Simulation summary

formula  symmetry  functional  result
monoclinic Sn2In2Ag7  No. 12  DFT (r2SCAN)  Bader volume averaged over Ag sites 19.9 Å3; Bader volume averaged over In sites 21.3 Å3; Bader volume averaged over Sn sites 24.9 Å3
cubic SnFr2Cl6  No. 225  r2SCAN+rVV10  volume per atom 31.6 Å^3/atom
tetragonal AgPd4La2P3  No. 115  DFT (r2SCAN)  Drude plasma energy ħΩ_p 3.43 eV; root-mean-square Fermi velocity 4.49 ×10⁵ m/s; bulk resistivity × electron mean free path 20.0 ×10⁻¹⁶ Ω m²; lowest plasma frequency ωp 2.38 eV; maximum plasma frequency 3.85 eV; ρλ along the most favorable axis 16.4 ×10⁻¹⁶ Ω m²
tetragonal Ti5Ge2Bi  No. 140  DFT (r2SCAN)  abs(CQ) for Bi 148 MHz; highest NQR transition frequency for Bi 24.7 MHz